Computed values

compound  system  method  remark  d(V–C) for the nearest C atom among the neighbours of V and of its original site [Å]  k$_{stretch}$(V–C) for the C closest to V among those adjacent to it or to its initial site [eV/Å²]  interatomic distance from V to each of its 2nd to 3rd nearest C among the neighbours of V and of its original site [Å]  V–C bond-stretching force constant k (2nd–3rd closest C among the neighbours of V and of its original site) [eV/Å²]  distance r(V–Si) to the 2 nearest Si atoms adjacent to V or to its site before relaxation [Å]  spring constant for stretching between vanadium and each of the 2 closest silicon atoms adjacent to it or to its initial position [eV/Å²]
4H-SiC  vanadium at the carbon position, 4H polytype, quasi-cubic C site, neutral charge state with 3 unpaired electrons, V relaxed off-site into an interstitial–vacancy-like pair  PBEsol  from a small supercell, whose images affect the defect strongly  2.14  7.4  2.17  6.3  2.20  14.1